Calculated properties

When the reaction CoH2F(g) + e⁻ → CoHF⁺(g) + H⁻(g) + e⁻ is calculated with r2SCAN-D4//ωB97X-D3(BJ) (remark: not checked against measurements; a ground state's spin is unsure; a species has a lower, rearranged form), the thermochemical reaction threshold ΔE(0 K) is 10.57 eV.